Task: estimate the HSE06 result for the point defect S_O in monoclinic HfO2 (O site, CN = 3 (Hf), d_avg = 2.08 Å, M = 0 μB (q = +6), 1 μB (q = +5), metastable at q = +5) (remark: it has rearranged away from the named sites; the same atoms are lower as another defect; one charge is never the lowest (negative U); an unsure charge correction).
Answer: offset ΔQ of the potential energy curve minima for charge states +6 and +5 3.98 amu^½ Å and maximum displacement of any atom between the q = +6 and q = +5 geometries 0.40 angstrom